Compound; Space group; System; Theory; Remark; Result
Nb; Im-3m, cubic; substitutional S dopant; RPBE; not checked against measurements; formation energy relative to the most stable S site 0.42 eV
CoSi2; Fm-3m, cubic; S dopant on a Co site; DFT-r2SCAN; not checked against measurements; "defect formation energy relative to the lowest-energy S site at the Co-rich limit where a native defect becomes spontaneous 0.72 eV; defect formation energy relative to the lowest-energy S site at the Si-rich limit where a native defect becomes spontaneous 0.00 eV; defect formation energy relative to the lowest-energy S site, with chemical potentials halfway between their extremes 0.01 eV"
NiSi; Pnma, orthorhombic; S interstitial; RPBE; "not checked against measurements; a host atom left its site as it relaxed"; "defect formation energy relative to the lowest-energy S site at the Ni-rich limit where a native defect becomes spontaneous 3.09 eV; defect formation energy relative to the lowest-energy S site at the Si-rich limit where a native defect becomes spontaneous 1.73 eV; defect formation energy relative to the lowest-energy S site, with chemical potentials halfway between their extremes 2.15 eV"
CoSi; P213, cubic; S interstitial; RPBE; "not checked against measurements; a host atom left its site as it relaxed; may not be converged with the cell's size"; "defect formation energy relative to the lowest-energy S site at the Co-rich limit where a native defect becomes spontaneous 5.39 eV; defect formation energy relative to the lowest-energy S site at the Si-rich limit where a native defect becomes spontaneous 3.67 eV; defect formation energy relative to the lowest-energy S site, with chemical potentials halfway between their extremes 4.53 eV"
Ag; Fm-3m, cubic; substitutional S dopant; DFT-PBEsol; not checked against measurements; formation energy relative to the most stable S site 0.00 eV